When a Hf atom (bonded to 6 O at 2.01 to 2.46 Å; 6.0 Å into the amorphous HfO2 from the interface) in a stack of a-HfO2-coated a-SiO2 is calculated with HSE (remark: one small model of the interface), the IAO atomic charge of hafnium in the electronic ground state is 1.58 e. We ran ωB97X-D3(BJ) on gaseous GaMe(SiMe3)⁺ (singlet, cation of: methyl(trimethylsilyl)gallium) and found that its Ga–C interatomic distance (central atom to ligand) is 1.924 Å, its r(Ga-Si) is 2.432 Å and its angle subtended at Ga by C and Si is 180 degrees. When interstitial N in beta-Si3N4 (P63/m) (net spin 1 μB at charge +2 and 0 μB at charge +1) is calculated with HSE (remark: such barriers missed their lab check, and real ones can be far lower), the classical hole-capture energy barrier from the crossing of the configuration-coordinate curves, initial charge +1 is 0.34 eV. When gaseous SBr (name: sulfur monobromide) is calculated with ωB97M-V//ωB97X-D3(BJ), the ionization energy (adiabatic) is 9.38 eV. When Pca2₁ ZrO2 with 3.12% Sc on cation sites and 1.56% F on anion sites (stress-free, one quasi-random Zr31ScO63F cell, single domain, axis 1 the long one and 3 along the polarization as counted from fluorite) is calculated with LDA (remark: not checked against measurements), the stress-form piezoelectric constant (e33) is -1.69 C m⁻², the stress-form piezoelectric constant (e31) is -1.18 C m⁻², the stress-form piezoelectric constant (e32) is -1.68 C m⁻², the stress-form piezoelectric constant (e15) is -0.19 C m⁻² and the stress-form piezoelectric constant (e24) is 0.74 C m⁻². When gaseous AlH3(NH3) (name: amminetrihydridoaluminium) is calculated with B2GP-PLYP-D3(BJ)//ωB97X-D3(BJ) (remark: not checked against measurements), the ionisation energy (vertical) is 9.99 eV and the ionization energy (adiabatic) is 8.85 eV. When the gas-phase reaction BaMe2 → BaMe + Me is calculated with a collision-limit estimate on CCSD(T)//PBE0-D3(BJ) (remark: not checked against measurements), the log10 of the upper limit to the high-pressure-limit rate constant (s⁻¹) at 200 °C is -4.8, the log10 of the upper limit to the high-pressure-limit rate constant (s⁻¹) at 300 °C is -1.2 and the log10 of the upper limit to the high-pressure-limit rate constant (s⁻¹) at 400 °C is 1.4. When an O atom (bonded to 3 Ga; 2.87 Å from the defect) at an O vacancy (charge 0; the missing O was bonded to 4 Ga; nearest metals Ga at 1.3 Å, Ga at 1.6 Å, Ga at 2.3 Å, Ga at 2.3 Å and Ga at 3.4 Å) in amorphous indium-gallium oxide (1:5 In:Ga) is calculated with HSE06 on r²SCAN geometries (remark: such values missed their lab check; a learned potential made the glass), the ¹⁷O NMR quadrupolar coupling parameter C_Q is 5.07 MHz. When a two-atom system of uncharged Zn and As in free space (lowest electronic state found, classical scattering by the repulsive part of the potential, by centre-of-mass energy) is calculated with scalar-relativistic Hartree-Fock (remark: not checked against measurements), the momentum-transfer cross section at 100 eV is 3.69 Å², the momentum-transfer cross section at 300 eV is 2.33 Å², the momentum-transfer cross section at 1000 eV is 1.30 Å² and the momentum-transfer cross section at 3000 eV is 0.662 Å². When gaseous SnCp2⁺ (doublet, rearranged, cation of: bis(cyclopentadienyl)tin) is calculated with ωB97X-D3(BJ), the Hirshfeld atomic charge of Sn is 0.52 e and the net Hirshfeld spin population at the Sn site is 0.03. We ran RPBE on rescaled rev-vdW-DF2 geometries on substitutional Zn at a top-layer Si site of the Si-terminated NbSi2(10-12) surface (remark: the same calculation in rev-vdW-DF2 missed its lab check on pure metals) and found that its formation energy of substitutional Zn on the Si site (referenced to the elemental solids) is 1.03 eV and its energy change on moving the impurity to this site from an equivalent site 4.1 Å below the surface is -0.13 eV. We ran optB88-vdW//r²SCAN+rVV10 on the reaction C3H9OSi* + H* → C3H10OSi at a full inhibitor layer of (dimethylamino)trimethylsilane (bound by SiMe3(NMe2) + H* → SiC3H9* + C2H7N; 2.7 per nm²) on amorphous Al2O3 surface bearing 7.2 OH groups per nm² (1.11 nm² cell) (remark: r2SCAN+rVV10 missed its lab check on layers' densities and losses; one patch of a glass that a learned potential made; the slab has a lower form) and found that its activation energy barrier is 0.50 eV, its reaction energy excluding product desorption is 0.38 eV, its ΔE_rxn (separated products) is 1.82 eV and its product desorption energy is 1.43 eV.